Computed values

LiPd4P2 [Cmmm] by r2SCAN => mean Bader effective charge Q$_{B}$ of Li 0.90 e, mean Bader effective charge Q$_{B}$ of Pd -0.19 e, mean Bader effective charge Q$_{B}$ of P -0.07 e
Rb2U2NpS6 [C2/m] by r2SCAN+rVV10 => mean Bader effective charge Q$_{B}$ of Rb 0.82 e, mean Bader effective charge Q$_{B}$ of U 2.02 e, mean Bader effective charge Q$_{B}$ of Np 1.90 e, mean Bader effective charge Q$_{B}$ of S -1.26 e
radium lanthanum bromide (RaLaBr$_{4}$) [#15] by r2SCAN+rVV10 => mean Bader effective charge Q$_{B}$ of Ra 1.61 e, mean Bader effective charge Q$_{B}$ of La 1.47 e, mean Bader effective charge Q$_{B}$ of Br -0.77 e
Hf-Zr-Zn compound HfZr$_{3}$Zn$_{4}$ [#123] by r2SCAN => mean Bader effective charge Q$_{B}$ of Hf 1.08 e, mean Bader effective charge Q$_{B}$ of Zr 1.10 e, mean Bader effective charge Q$_{B}$ of Zn -1.09 e
inverse weberite MnVF$_{5}$·2H$_{2}$O by r2SCAN+U => mean Bader effective charge Q$_{B}$ of Mn 1.67 e, mean Bader effective charge Q$_{B}$ of V 2.13 e, mean Bader effective charge Q$_{B}$ of O -1.26 e, mean Bader effective charge Q$_{B}$ of H 0.64 e, mean Bader effective charge Q$_{B}$ of F -0.77 e
AsLa$_{4}$Se$_{3}$ [#221] by r2SCAN+rVV10 => mean Bader effective charge Q$_{B}$ of La 1.58 e, mean Bader effective charge Q$_{B}$ of As -1.81 e, mean Bader effective charge Q$_{B}$ of Se -1.50 e
vanadium chromium platinum nitride (V$_{2}$CrPtN) [#123] by r2SCAN => mean Bader effective charge Q$_{B}$ of V 1.29 e, mean Bader effective charge Q$_{B}$ of Cr 1.03 e, mean Bader effective charge Q$_{B}$ of Pt -1.83 e, mean Bader effective charge Q$_{B}$ of N -1.78 e
nickel copper silicide (Ni$_{3}$CuSi$_{6}$) [#166] by r2SCAN => mean Bader effective charge Q$_{B}$ of Ni -1.04 e, mean Bader effective charge Q$_{B}$ of Cu -0.03 e, mean Bader effective charge Q$_{B}$ of Si 0.52 e
Ba-In compound Ba$_{2}$In [#62] by r2SCAN => mean Bader effective charge Q$_{B}$ of Ba 0.98 e, mean Bader effective charge Q$_{B}$ of In -1.96 e
La2Pd3AuSn4 [P-4m2] by r2SCAN => mean Bader effective charge Q$_{B}$ of La 1.60 e, mean Bader effective charge Q$_{B}$ of Pd -0.94 e, mean Bader effective charge Q$_{B}$ of Au -0.98 e, mean Bader effective charge Q$_{B}$ of Sn 0.15 e
lanthanum iridium silicide (La$_{3}$Ir$_{3}$Si$_{7}$) [#38] by r2SCAN => mean Bader effective charge Q$_{B}$ of La 1.56 e, mean Bader effective charge Q$_{B}$ of Ir -2.06 e, mean Bader effective charge Q$_{B}$ of Si 0.21 e
Sr-Cu-Sn compound SrCu$_{4}$Sn [#216] by r2SCAN => mean Bader effective charge Q$_{B}$ of Sr 1.25 e, mean Bader effective charge Q$_{B}$ of Cu -0.23 e, mean Bader effective charge Q$_{B}$ of Sn -0.31 e
Sc-Ru-Pd-In compound Sc$_{3}$Ru$_{2}$PdIn$_{3}$ [#189] by r2SCAN => mean Bader effective charge Q$_{B}$ of Sc 1.53 e, mean Bader effective charge Q$_{B}$ of Ru -1.58 e, mean Bader effective charge Q$_{B}$ of Pd -1.13 e, mean Bader effective charge Q$_{B}$ of In -0.10 e
Na6Co(SO4)4·4H2O [P-1] by r2SCAN+U => mean Bader effective charge Q$_{B}$ of Na 0.90 e, mean Bader effective charge Q$_{B}$ of Co 1.47 e, mean Bader effective charge Q$_{B}$ of H 0.64 e, mean Bader effective charge Q$_{B}$ of S 4.07 e, mean Bader effective charge Q$_{B}$ of O -1.41 e
BrLiSrTe [#166] by r2SCAN+rVV10 => mean Bader effective charge Q$_{B}$ of Li 0.88 e, mean Bader effective charge Q$_{B}$ of Sr 1.54 e, mean Bader effective charge Q$_{B}$ of Te -1.61 e, mean Bader effective charge Q$_{B}$ of Br -0.81 e
Y-Mg-In compound Y$_{2}$Mg$_{3}$In$_{3}$ [#47] by r2SCAN => mean Bader effective charge Q$_{B}$ of Y 1.32 e, mean Bader effective charge Q$_{B}$ of Mg 0.85 e, mean Bader effective charge Q$_{B}$ of In -1.73 e
ZrZn4 [Imma] by r2SCAN => mean Bader effective charge Q$_{B}$ of Zr 1.36 e, mean Bader effective charge Q$_{B}$ of Zn -0.34 e
manganese rhodium silicide (Mn$_{3}$Rh$_{4}$Si) [#139] by r2SCAN => mean Bader effective charge Q$_{B}$ of Mn 0.84 e, mean Bader effective charge Q$_{B}$ of Rh -0.78 e, mean Bader effective charge Q$_{B}$ of Si 0.60 e
Li2Cr(PO4)2 [Cc] by r2SCAN+U => mean Bader effective charge Q$_{B}$ of Li 0.91 e, mean Bader effective charge Q$_{B}$ of Cr 2.18 e, mean Bader effective charge Q$_{B}$ of P 3.89 e, mean Bader effective charge Q$_{B}$ of O -1.47 e
Cs2NpO2Br4 [C2/m] by r2SCAN+U => mean Bader effective charge Q$_{B}$ of Cs 0.87 e, mean Bader effective charge Q$_{B}$ of Np 2.63 e, mean Bader effective charge Q$_{B}$ of O -0.88 e, mean Bader effective charge Q$_{B}$ of Br -0.66 e
Ca$_{4}$Fe$_{3}$Mn$_{5}$O$_{24}$Sr$_{4}$ [#1] by r2SCAN+U => mean Bader effective charge Q$_{B}$ of Sr 1.62 e, mean Bader effective charge Q$_{B}$ of Ca 1.62 e, mean Bader effective charge Q$_{B}$ of Mn 2.01 e, mean Bader effective charge Q$_{B}$ of Fe 1.97 e, mean Bader effective charge Q$_{B}$ of O -1.20 e
Br$_{2}$Ce$_{2}$Cl$_{3}$ [#12] by r2SCAN+U => mean Bader effective charge Q$_{B}$ of Ce 1.87 e, mean Bader effective charge Q$_{B}$ of Br -0.73 e, mean Bader effective charge Q$_{B}$ of Cl -0.76 e
strontium protactinium sulfide (Sr$_{2}$PaS$_{4}$) [#55] by r2SCAN+rVV10 => mean Bader effective charge Q$_{B}$ of Sr 1.54 e, mean Bader effective charge Q$_{B}$ of Pa 2.26 e, mean Bader effective charge Q$_{B}$ of S -1.33 e
hafnium silver antimonide (Hf$_{10}$AgSb$_{5}$) [#97] by r2SCAN => mean Bader effective charge Q$_{B}$ of Hf 0.98 e, mean Bader effective charge Q$_{B}$ of Ag -1.55 e, mean Bader effective charge Q$_{B}$ of Sb -1.65 e
Sc5PtGa4 [P4/mmm] by r2SCAN => mean Bader effective charge Q$_{B}$ of Sc 1.45 e, mean Bader effective charge Q$_{B}$ of Pt -1.91 e, mean Bader effective charge Q$_{B}$ of Ga -1.33 e
Rb3K2TlCl6 [C2/m] by r2SCAN+rVV10 => mean Bader effective charge Q$_{B}$ of Rb 0.85 e, mean Bader effective charge Q$_{B}$ of K 0.85 e, mean Bader effective charge Q$_{B}$ of Tl 0.72 e, mean Bader effective charge Q$_{B}$ of Cl -0.83 e
BaSr3I8 [R-3m] by r2SCAN+rVV10 => mean Bader effective charge Q$_{B}$ of Ba 1.50 e, mean Bader effective charge Q$_{B}$ of Sr 1.55 e, mean Bader effective charge Q$_{B}$ of I -0.77 e
nickel phosphide (Ni$_{3}$P) [#86] by r2SCAN => mean Bader effective charge Q$_{B}$ of Ni 0.14 e, mean Bader effective charge Q$_{B}$ of P -0.41 e
Y4GaI5 [C2/m] by r2SCAN+rVV10 => mean Bader effective charge Q$_{B}$ of Y 1.62 e, mean Bader effective charge Q$_{B}$ of Ga -2.49 e, mean Bader effective charge Q$_{B}$ of I -0.80 e
IKO$_{6}$Sn [#149] by r2SCAN => mean Bader effective charge Q$_{B}$ of K 0.90 e, mean Bader effective charge Q$_{B}$ of Sn 2.57 e, mean Bader effective charge Q$_{B}$ of I 3.59 e, mean Bader effective charge Q$_{B}$ of O -1.18 e
Ca₆AsN₂Br₃ [C2/m, #12] by r2SCAN => mean Bader effective charge Q$_{B}$ of Ca 1.44 e, mean Bader effective charge Q$_{B}$ of As -1.98 e, mean Bader effective charge Q$_{B}$ of N -2.05 e, mean Bader effective charge Q$_{B}$ of Br -0.86 e
cesium copper cobalt bromide (CsCuCoBr$_{5}$) [#2] by r2SCAN+U+rVV10 => mean Bader effective charge Q$_{B}$ of Cs 0.85 e, mean Bader effective charge Q$_{B}$ of Cu 0.85 e, mean Bader effective charge Q$_{B}$ of Co 1.08 e, mean Bader effective charge Q$_{B}$ of Br -0.55 e